AgHg2GaS4 in I-42m was studied in GGA-PBEsol, where its minimum optical phonon frequency ω$_{min}$ at the Γ point (imaginary modes negative) equals 28.22 cm-1.
HfZrO$_{2}$Se$_{2}$ in Pmm2, #25 (at 2 GPa) was studied in MACE-MPA-0 (machine-learned potential), where its volume equals 19.9 Å³/atom.
Na$_{2}$CN$_{2}$ in C2/m, #12 (+2% biaxial strain in the (001) plane) was studied in PET-OMat-S (machine-learned potential), where its volume equals 13.8 Å³/atom.
Within GGA-PBEsol, TiMoAs2 in Pmc21 (-1% uniaxial strain along [001]) is found to have a volume of 16.2 Å³/atom.
AgCS$_{3}$ in R$\bar{3}$c, #167 was studied in MACE-MPA-0 (machine-learned potential) (remark: doubtful: it relaxed to a cell whose proportions differ from the given one's by over 8%), where its bulk modulus B equals 44 GPa.
UCo$_{4}$Sn in F$\bar{4}$3m, #216 (+0.5% uniaxial strain along [111]) was studied in GGA-PBEsol, where its DOS near E$_{F}$ (about ±0.2 eV) equals 1.251 states/eV per atom, its E$_{strained}$ − E$_{unstrained}$ equals 0.211 meV atom⁻¹ and its uniaxial stress (tension positive) equals 1.014 GPa.
Within r²SCAN, Pb$_{2}$Cd$_{3}$S$_{4}$Se in R3m, #160 is found to have a unit-cell edge length a of 4.241 Å, a length of lattice vector c of 57.15 Å, a calculated density of 5.366 g/cm³ and an average nearest-neighbor distance ⟨d$_{NN}$⟩ of 2.641 Å.
Within rev-vdW-DF2, Bi4Se7S in Cm (-2.4% uniaxial strain along [010]) is found to have a CBM effective mass of 0.22 m_0.
Within SevenNet-0+D3(BJ) (machine-learned potential), KZnCoH$_{6}$ in P312, #149 (remark: doubtful) is found to have a C44 of 13.44 GPa, an isotropic Poisson ratio (VRH) of 0.292, a longitudinal wave velocity of the polycrystalline aggregate of 4.613 km s⁻¹, a polycrystalline transverse sound velocity of 2.502 km s⁻¹ and a Debye temperature from elastic constants of 387.9 K.
Within MACE-MPA-0+D3(BJ) (machine-learned potential), YBrClI in P-1 (-1% uniaxial strain along [010]) is found to have an E$_{strained}$ − E$_{unstrained}$ of 0.479 meV atom⁻¹ and a uniaxial stress (tension positive) of -0.495 GPa.
Ni$_{2}$AuIn$_{2}$ in P3m1, #156 was studied in GGA-PBEsol, where its calculated density equals 10.89 g/cm³, its average nearest-neighbor distance ⟨d$_{NN}$⟩ equals 2.561 Å, its unit-cell edge length a equals 4.284 Å, its length of lattice vector c equals 5.219 Å and its average nearest-neighbor distance at the 11-coordinate Au site equals 2.816 Å.
Within OFR2, Ru$_{2}$In$_{3}$Pb in Fmmm, #69 is found to have a DOS near E$_{F}$ (about ±0.4 eV) of 0.579 states/eV per atom.
Within HSE06, ZrPd$_{2}$CoSi$_{4}$ in Pm, #6 (remark: doubtful: it includes the strain energy of another functional's geometry) is found to have an enthalpy of formation of -0.51 eV per atom.
Within HSE12s, Cd8SeS3Te4 in Pm (at 3 GPa) is found to have a calculated lowest direct band-gap energy E$_{dir}$ of 0.965 eV.
Within TM, CeMnCuGe$_{2}$ in I$\bar{4}$m2, #119 is found to have an enthalpy of formation of -0.52 eV per atom.
Sr$_{2}$Ca$_{2}$AsBiO in I4mm, #107 was studied in SevenNet-0+D3(BJ) (machine-learned potential), where its G$_{VRH}$ equals 18.51 GPa, its polycrystalline Young's modulus (Hill) equals 48.66 GPa, its C11 equals 78.49 GPa, its C12 equals 34.73 GPa, its C13 equals 30.96 GPa and its C33 equals 52.36 GPa.
Within BLYP+D3(BJ), Mg$_{2}$SnSiAs$_{4}$ in I$\bar{4}$, #82 (-2% biaxial strain in the (100) plane) is found to have a hole effective mass m$_{h}$* harmonically averaged over directions of 0.268 m_0.
Within SOGGA, Sn$_{8}$TeO$_{7}$ in Cm, #8 is found to have a hole effective mass m$_{h}$* harmonically averaged over directions of 0.824 m_0.
Cu$_{2}$GeTe$_{3}$ in Cm, #8 (Cm order) was studied in HSE06 (remark: doubtful: it includes the strain energy of another functional's geometry), where its energy difference ΔE with respect to the Imm2 ordered configuration equals 70.10 meV atom⁻¹.
Within r²SCAN, KInO$_{2}$ in R$\bar{3}$m, #166 is found to have a calculated lowest direct band-gap energy E$_{dir}$ of 1.361 eV.
Within HSE06, Hf$_{3}$Mn$_{2}$Ag in P4/mmm, #123 is found to have a volume of 17.2 Å³/atom.
Within rev-vdW-DF2, GeSb$_{6}$S$_{10}$ in R$\bar{3}$m, #166 (at 1 GPa) is found to have a volume of 23.2 Å³/atom.
Within GGA-PBEsol, TiW$_{2}$CrN$_{4}$ in P$\bar{6}$m2, #187 (remark: doubtful) is found to have a magnetic moment of 0.10 μ_B/atom.
YSb$_{2}$O$_{4}$Cl in P4/mmm, #123 was studied in PBEsol+SOC, where its hole effective mass m$_{h}$* harmonically averaged over directions equals 0.721 m_0.